1. NaCl-type MgO supercell (16 f.u.) with 1 Ga and 1 Li substituting for Mg, lowest arrangement found, stress-free, space group I4/mmm, pseudocubic axes a ≤ b ≤ c, single domain at 0 K and fixed strain: DFT (PBEsol) (remark: the same calculation in r2SCAN+rVV10 missed its lab check; r2SCAN+rVV10 misses the rise in permittivity seen in real (Be,Mg)O films) average static dielectric constant 11.1, static relative permittivity along the a axis 11.2, zero-frequency dielectric constant for E ∥ b 11.2, static permittivity εc 10.9
2. charge-compensated Nd-doped tetragonal ZrO₂ (P42/nmc) with Nd on 6.25% of cation sites and vacancies on 1.56% of O sites, clamped to the polar phase's (111) plane at +2% biaxial strain, in its own lowest orientation, one quasi-random Zr30Nd2O63 cell: DFT-LDA (remark: the same calculation in r2SCAN+rVV10 missed its lab check; the tetragonal cell is distorted, and is tetragonal only on average; linear only in small fields) one third of the trace of the static dielectric tensor at fixed strain 39.5, static ε^S33 in the film frame, fourfold axis at ~55° to the film normal 29.5, lowest eigenvalue of the clamped static dielectric tensor 21.8, intermediate principal static dielectric constant at constant strain 37.3, largest principal low-frequency dielectric constant, clamped (fixed strain) 59.5
3. P21/c HfO₂ with N and H substituting for 1.56% and 1.56% of the anions respectively, stress-free, Hf32O62NH cell: HSE06 hybrid DFT one third of the trace of the static dielectric tensor at fixed strain 16.9, lowest eigenvalue of the clamped static dielectric tensor 14.5, intermediate principal static dielectric constant at constant strain 17.5, largest principal low-frequency dielectric constant, clamped (fixed strain) 18.8
4. charge-compensated Sc-doped tetragonal ZrO₂ (P42/nmc) with Sc on 12.5% of cation sites and vacancies on 3.12% of O sites, clamped to the polar phase's (001) plane at 0% biaxial strain, in its own lowest orientation, one quasi-random Zr28Sc4O62 cell: r2SCAN+rVV10 (remark: this method missed its lab check) one third of the trace of the static dielectric tensor at fixed strain 38.5, static permittivity normal to the film at fixed strain, with its fourfold axis in the film's plane 46.9, lowest eigenvalue of the clamped static dielectric tensor 20.5, intermediate principal static dielectric constant at constant strain 40.9, largest principal low-frequency dielectric constant, clamped (fixed strain) 54.0
5. tetragonal P42/nmc ZrO₂ with Ga and V substituting 9.38% and 9.38% of the cations, respectively, stress-free, one quasi-random Zr26Ga3V3O64 cell: DFT (PBEsol) (remark: the same calculation in r2SCAN+rVV10 missed its lab check; the tetragonal cell is distorted, and is tetragonal only on average; functionals disagree widely) one third of the trace of the static dielectric tensor at fixed strain 34.6, lowest eigenvalue of the clamped static dielectric tensor 20.2, intermediate principal static dielectric constant at constant strain 34.2, largest principal low-frequency dielectric constant, clamped (fixed strain) 49.4
6. polar orthorhombic (Pca21) Hf0.5Zr0.5O2 with Mg on 6.25% of the cation sites and Nb on 12.5% of the cation sites, stress-free, one quasi-random Hf13Zr13Nb4Mg2O64 cell: HSE06 hybrid DFT one third of the trace of the static dielectric tensor at fixed strain 25.2, ε11^S (static, a = long axis) 21.5, static relative permittivity εr along the b axis at constant strain 27.1, static dielectric constant along the polar c axis at fixed strain 27.2
7. monoclinic (P21/c) ZrO2 with Na on 6.25% of the cation sites and compensating vacancies on 4.69% of the O sites, stress-free, one quasi-random Zr30Na2O61 cell: DFT (PBEsol) one third of the trace of the static dielectric tensor at fixed strain 19.7, lowest eigenvalue of the clamped static dielectric tensor 16.9, intermediate principal static dielectric constant at constant strain 20.7, largest principal low-frequency dielectric constant, clamped (fixed strain) 21.6
8. tetragonal (P42/nmc) ZrO2 with Tm on 6.25% of the cation sites and compensating vacancies on 1.56% of the O sites, stress-free, one quasi-random Zr30Tm2O63 cell: DFT-LDA (remark: the same calculation in r2SCAN+rVV10 missed its lab check) one third of the trace of the static dielectric tensor at fixed strain 35.7, lowest eigenvalue of the clamped static dielectric tensor 23.1, intermediate principal static dielectric constant at constant strain 40.9, largest principal low-frequency dielectric constant, clamped (fixed strain) 43.3
9. Sr- and W-codoped o-Hf₀.₅Zr₀.₅O₂ (Pca2₁), Sr at 3.12% and W at 3.12% of the cation sublattice, stress-free, one quasi-random Hf15Zr15SrWO64 cell: r2SCAN meta-GGA one third of the trace of the static dielectric tensor at fixed strain 25.2, ε11^S (static, a = long axis) 21.4, static relative permittivity εr along the b axis at constant strain 27.5, static dielectric constant along the polar c axis at fixed strain 26.8
10. polar orthorhombic (Pca21) Hf0.5Zr0.5O2 with Al on 6.25% of the cation sites, Ti on 3.12% of the cation sites and compensating vacancies on 1.56% of the O sites, stress-free, one quasi-random Zr15Hf14Al2TiO63 cell: r2SCAN+rVV10 one third of the trace of the static dielectric tensor at fixed strain 26.2, ε11^S (static, a = long axis) 20.3, static relative permittivity εr along the b axis at constant strain 26.9, static dielectric constant along the polar c axis at fixed strain 31.4
11. tetragonal P42/nmc ZrO₂ with Ca and W substituting 3.12% and 3.12% of the cations, respectively, stress-free, one quasi-random Zr30CaWO64 cell: r2SCAN+rVV10 (remark: this method missed its lab check) one third of the trace of the static dielectric tensor at fixed strain 46.3, lowest eigenvalue of the clamped static dielectric tensor 21.1, intermediate principal static dielectric constant at constant strain 54.6, largest principal low-frequency dielectric constant, clamped (fixed strain) 63.2
12. magnesium and niobium co-doped HfO₂, monoclinic P21/c polymorph, 6.25% and 12.5% of cation sites respectively, stress-free, one quasi-random Hf26Nb4Mg2O64 cell: DFT-LDA one third of the trace of the static dielectric tensor at fixed strain 18.8, lowest eigenvalue of the clamped static dielectric tensor 15.3, intermediate principal static dielectric constant at constant strain 19.5, largest principal low-frequency dielectric constant, clamped (fixed strain) 21.5